First-principles data

[HSE] K6Br5Cl [No. 12]: calculated least direct gap = 5.76 eV, calculated band gap with spin-orbit coupling = 5.59 eV, calculated least direct gap with spin-orbit coupling = 5.59 eV
[HSE] ZnNbO3F [C2/m]: calculated least direct gap = 5.49 eV, calculated band gap with spin-orbit coupling = 5.40 eV
[HSE] Ba3SeO6 [No. 148]: calculated least direct gap = 4.67 eV, calculated band gap with spin-orbit coupling = 4.67 eV
[HSE] BiCl (bismuth(I) chloride) [No. 12]: calculated least direct gap = 1.09 eV, calculated band gap with spin-orbit coupling = 0.07 eV, calculated least direct gap with spin-orbit coupling = 0.08 eV
[HSE] C32H40N2S2 [No. 2]: calculated least direct gap = 2.41 eV, calculated band gap with spin-orbit coupling = 2.41 eV
[HSE] C22H28CoN2O10 [P-1]: calculated least direct gap = 3.22 eV
[HSE] K3Sc3US8 [R-3m]: calculated least direct gap = 2.39 eV
[r²SCAN] KSb4F13 [No. 82]: calculated least direct gap = 5.48 eV, calculated band gap with spin-orbit coupling = 5.24 eV
[HSE] Tl5Ce2F12 [C2/m]: calculated least direct gap = 0.19 eV
[HSE] NH4HCO2 [No. 7]: calculated least direct gap = 6.46 eV, calculated band gap with spin-orbit coupling = 6.39 eV
[HSE] RbIBrF [R3m]: calculated least direct gap = 3.00 eV, calculated band gap with spin-orbit coupling = 2.67 eV, calculated least direct gap with spin-orbit coupling = 2.72 eV
[HSE] Bi2S3 [R-3m]: calculated least direct gap = 1.28 eV, calculated band gap with spin-orbit coupling = 0.61 eV, calculated least direct gap with spin-orbit coupling = 0.61 eV [experiment: Bi2S3 (Pnma): smallest direct gap = 1.7 eV (electrodeposited film); Bi2S3 (orthorhombic, Pnma): band gap = 1.3 eV]
[HSE] wurtzite beryllium selenide [No. 186]: calculated least direct gap = 4.98 eV, calculated band gap with spin-orbit coupling = 3.96 eV, calculated least direct gap with spin-orbit coupling = 4.82 eV [experiment: BeSe (adamantine, F-43m): band gap = 4.3 eV (300 K); BeSe (zincblende, F-43m): smallest direct gap = 5.5 eV (direct gap at zone centre)]
[r²SCAN+rVV10] C14H9NOS [No. 4]: calculated least direct gap = 2.75 eV
[HSE] Al2RhBr8 [No. 12]: calculated least direct gap = 2.39 eV
[HSE] MnW3(PO4)6 [No. 146]: calculated least direct gap = 1.32 eV
[HSE] C6H6CdN8O4 [No. 15]: calculated least direct gap = 5.79 eV, calculated band gap with spin-orbit coupling = 5.77 eV
[HSE] K2CeHo2S6 [C2/m] (remark: 4f levels left out): calculated least direct gap = 2.57 eV
[HSE] Na2NiV2O4F6·2H2O [No. 14]: calculated least direct gap = 4.22 eV
[HSE] Cs2Ag2PbBr6 [No. 12]: calculated least direct gap = 3.06 eV, calculated band gap with spin-orbit coupling = 2.69 eV, calculated least direct gap with spin-orbit coupling = 2.79 eV
[HSE] GdIrI6 [No. 5]: calculated least direct gap = 2.65 eV, calculated band gap with spin-orbit coupling = 2.38 eV
[HSE] CsMn2SnCl8 [No. 147]: calculated least direct gap = 2.09 eV, calculated band gap with spin-orbit coupling = 0.93 eV
[HSE] KMnW2O8 [C2/m]: calculated least direct gap = 3.46 eV, calculated band gap with spin-orbit coupling = 3.45 eV
[HSE] Cs3NaAg2H6 [P-3m1]: calculated least direct gap = 3.12 eV, calculated band gap with spin-orbit coupling = 2.81 eV